DFT results

ZrHfSe₄ (Pc) | HSE06 hybrid DFT (remark: doubtful: it includes the strain energy of another functional's geometry) | mixing enthalpy with respect to Pca21 ZrSe₂ and Pca21 HfSe₂ 0.032 meV per atom